formula  system  method  remark  result
reaction Si3H8* → SiH3SiH2SiH2* + H* on Si-terminated PtSi(011) (axes b < a < c) precovered with 3.8 CH2CHCH2 per nm²  surface cell area 1.58 nm²  harmonic transition-state theory on optB88-vdW//rev-vdW-DF2  the same calculation in rev-vdW-DF2 missed its lab check on clean surfaces' barriers; the saddle has no imaginary mode on a rigid slab  lg(k_fwd/s⁻¹) at 200 °C 2.2; lg(k_fwd/s⁻¹) at 300 °C 3.7; lg(k_fwd/s⁻¹) at 400 °C 4.7; lg(k_rev/s⁻¹) at 300 °C, site-normalised, unit coverages -1.5; base-10 logarithm of the reaction probability per incident gas molecule at 300 °C, if not blocked by the layer -7.6
the reaction Ru(acac)2(CO)2* → Ru(CH3C(O)CHC(CH2)O)(acac)(CO)2* + H* on Al/Ru-terminated RuAl(110)  acac: acetylacetonate  harmonic transition-state theory on optB88-vdW//rev-vdW-DF2  the same calculation in rev-vdW-DF2 missed its lab check on barriers  lg(k_fwd/s⁻¹) at 200 °C 12.7; lg(k_fwd/s⁻¹) at 300 °C 12.8; lg(k_fwd/s⁻¹) at 400 °C 12.9; lg(k_rev/s⁻¹) at 300 °C, site-normalised, unit coverages 3.7; base-10 logarithm of the reactive sticking coefficient at 300 °C 0.0
reaction (Cp)* → cyclo[CCHCHCHCH]* + H* on Mo/Si-terminated tetragonal MoSi2(110)  -  harmonic transition-state theory on optB88-vdW//rev-vdW-DF2  the same calculation in rev-vdW-DF2 missed its lab check on barriers  lg(k_fwd/s⁻¹) at 200 °C 5.7; lg(k_fwd/s⁻¹) at 300 °C 7.2; lg(k_fwd/s⁻¹) at 400 °C 8.3; lg(k_rev/s⁻¹) at 300 °C, site-normalised, unit coverages 5.5
reaction AlH(Cp)* → AlH* + (Cp)* on Al/Rh-terminated RhAl(110)  -  harmonic transition-state theory on rev-vdW-DF2  this method missed its lab check on barriers; an adsorbate's ring lies on the surface, and has nearly left its metal  lg(k_fwd/s⁻¹) at 200 °C 10.5; lg(k_fwd/s⁻¹) at 300 °C 11.0; lg(k_fwd/s⁻¹) at 400 °C 11.4